DFT results

1. monoclinic PtNiGeSi (P21), +1% biaxial strain in the (100) plane: GGA-PBEsol DOS at the Fermi level 0.423 states/eV per atom, E(ε) − E(0) 0.984 meV atom⁻¹, average in-plane normal stress (+ tensile, − compressive) 1.133 GPa